{"compound": "Hf adatom on free-standing single-layer 1H-MoS2 with a 21.8° tilt boundary of 5- and 7-fold rings containing Mo-Mo bonds", "method": "r²SCAN+rVV10", "remark": "not checked against measurements; leaving the opening costs more", "E_b for penetration through the sheet, from the landing site [eV]": 1.56}